Compound  Space group  Theory  θD from the mean sound velocity [K]
zinc lead selenide ZnPb₃Se₄  Pm3̄m, no. 221  GGA-PBEsol  208.4
intermetallic ScZr₂Co  Pnma, no. 62  GGA-PBEsol  282.7